ordered Ba$_{1.5}$Sr$_{0.5}$IrO$_{4}$ (space group Amm2) / SevenNet-l3i5 (machine-learned potential) (remark: doubtful: the cell and its end members may not have kept one structure) / energy of mixing ΔE$_{mix}$ (reference states: Ba$_{2}$IrO$_{4}$ and Sr$_{2}$IrO$_{4}$, both in space group I4/mmm): 6.626 meV per atom